Simulation summary

NiSiO3 [R3c] | HSE06 | net moment 0.40 μB per atom
tetragonal Cu₅Ag₂ [I4/mmm] | r2SCAN | bulk modulus 137 GPa
rhombohedral ordered Sr₀.₅Ca₀.₅O [R3̄m] | LDA | mean electron mass 0.51 electron masses
tetragonal AlCuF₄ [I4̄] | PBEsol (remark: doubtful) | mean electronic relative permittivity 1.844 | long-wavelength refractive index (mean over directions) 1.358
cubic CdCu₄Sc [F4̄3m], cell parameters taken from ScCu₄In | PET-OMAD-S (machine-learned potential) | lowest optical phonon at the zone centre (negative if imaginary) 103.5 cm⁻¹
YInS3 [Cmc21], on the lattice of ScInS3 | HSE06+D3(BJ) | lowest optical phonon at the zone centre (negative if imaginary) 32.98 cm⁻¹
tetragonal NbNa₂RbO₄ [I4̄2m] | r2SCAN | mean electron mass 0.66 electron masses
CaTlInBr3Cl [Cm] | LDA (remark: doubtful: it includes the strain energy of another functional's geometry) | energy of formation -1.51 eV per atom
cubic GaIrHfMg [F4̄3m] | TM | hole mass (harmonic mean over directions) 0.561 m_e
Sn3As2Se6 [P-3] | PET-OMat-S (machine-learned potential) | volume 29.0 Å³ per atom
orthorhombic ordered In₀.₈Al₀.₂Sb₀.₂P₀.₈ [Imm2] | r2SCAN | density 4.620 g/cm³ | mean distance to the nearest neighbour 2.510 Å | lattice constant a 4.223 Å | lattice constant b 20.92 Å | lattice constant c 5.956 Å | mean distance from Sb to its 4 nearest neighbours 2.713 Å
tetragonal CoLaSi [P4/nmm] | PBEsol | volume 19.1 Å³ per atom
alpha-CdP₂, uniaxial strain ε = -1% along [010] | r2SCAN | energy relative to the unstrained cell 0.440 meV/atom | uniaxial stress, positive in tension -0.605 GPa
palmierite-type V₂Sr₃O₈ | rev-vdW-DF2 | energy of formation -3.07 eV per atom
CdSiF6 [R-3], +1% biaxial strain in the (10-10) plane | LDA | volume 11.5 Å³ per atom
monoclinic GaAl₂InBAs₅ [Cm] | HSE06 | mean distance from B to its 4 nearest neighbours 2.183 Å | mean distance from Ga to its 4 nearest neighbours 2.460 Å
tetragonal Co₅Rh₄Ru [P4/mmm] | PBEsol (remark: doubtful: it relaxed to a cell whose proportions differ from the given one's by over 8%) | density of states within about 0.2 eV of the Fermi level 1.697 states/eV per atom | spin polarisation near the Fermi level -42.14 % | elastic constant C11 154.3 GPa | elastic constant C12 346.4 GPa | elastic constant C13 191.7 GPa | elastic constant C33 283.8 GPa
trigonal Sn₂ZrSe₆ [P3̄m1] | HSE06+D3(BJ) | mean electron mass 0.44 electron masses
tetragonal HfTiCN [P4mm] | HSE06 | energy of formation -1.41 eV per atom
monoclinic ordered Ba₀.₂₅Sr₀.₇₅IBr [Pm] | PET-OMat-S (machine-learned potential) | volume 35.6 Å³ per atom
orthorhombic InAuNi [Imma] | AM05 | density of states within about 0.2 eV of the Fermi level 0.457 states/eV per atom
monoclinic ordered Si₀.₅Ge₀.₂₅Sn₀.₂₅ [Cm] | LDA | energy of formation 0.23 eV per atom
RhAgCu4 [F-43m] | PBEsol | lowest optical phonon at the zone centre (negative if imaginary) 66.79 cm⁻¹ | electron-phonon coupling constant λ 0.238 | electrons' mean free path at 300 K 13.17 nm
VNb3C2N2 [P3m1] | r2SCAN | resistivity from phonons at 300 K (in the basal plane) 31.40 μΩ cm | resistivity from phonons at 300 K (along c) 78.40 μΩ cm | electron-phonon coupling constant λ 0.599 | electrons' mean free path at 300 K 3.163 nm
AgGaSeTe [Cc], at 3 GPa | PBEsol (remark: without LO-TO splitting) | top optical phonon 248 cm⁻¹
tetragonal GaMoHf [I4mm] | PET-OMat-S (machine-learned potential) | lowest optical phonon at the zone centre (negative if imaginary) 152.0 cm⁻¹
tetragonal Sc₃LaN₄ [P4/mmm], cell parameters taken from YSc₃N₄ | r2SCAN | density of states within about 0.2 eV of the Fermi level 0.135 states/eV per atom
rhombohedral RhLiNa₂Cl₆ [R3] | MACE-MPA-0 (machine-learned potential) | elastic constant C44 5.60 GPa | Poisson's ratio (Hill average) 0.284 | longitudinal speed of sound in a polycrystal 3.450 km/s | transverse speed of sound in a polycrystal 1.895 km/s | elastic Debye temperature 215.5 K
D022 InPd₃, +1% equibiaxial strain in (110) | LDA | volume 15.4 Å³ per atom
rhombohedral ordered GeS₀.₃₇₅Se₀.₅Te₀.₁₂₅ [R3m] | PBEsol (remark: doubtful: it relaxed to a cell whose proportions differ from the given one's by over 8%) | calculated smallest direct gap 0.295 eV
orthorhombic ordered YIn₀.₅Ga₀.₅ [Amm2] | optB88-vdW (remark: doubtful) | mean Fermi velocity 2.783 10⁵ m/s
orthorhombic SnSi₂ [Imma], -1.5% equibiaxial strain in (001) | GFN1-xTB (tight binding) | energy relative to the unstrained cell 3.181 meV/atom | mean in-plane stress, positive in tension -1.298 GPa